First-principles data

Compound; Space group; Method; Remark; Enthalpy of formation [eV atom⁻¹]
RbSn2Sb3O12; R-3; DFT-LDA; doubtful: it includes the strain energy of another functional's geometry; -1.56
TaVRe2; P2/m; DFT (PBE); -; -0.20
Sc2Al2C2Sn; R3m; DFT (PBEsol); -; 0.01
Hf2ZrTiO8; I-42m; DFT (PBEsol); -; -3.49
BaPbZr2O6; Pmm2; DFT (PBEsol); -; -2.94
NaLaSn2O6; Fm-3m; MACE-MPA-0+D3(BJ) (machine-learned potential); -; -2.27
RbLiTa2O6; Fm-3m; MACE-MPA-0+D3(BJ) (machine-learned potential); -; -2.76
LaYP2; P4/mmm; PET-MAD-S 1.6 (machine-learned potential); -; -1.80
Si2C3; R3m; vdW-DF; doubtful: it includes the strain energy of another functional's geometry; 0.45
ordered GaTe0.5Se0.5; R3m; PET-OMat-S+D3(BJ) (machine-learned potential); -; -0.41
YHfFe2Co2; Imm2; DFT (PBE); -; -0.21
NaNiTiO4; Imma; PBE+U; -; -2.23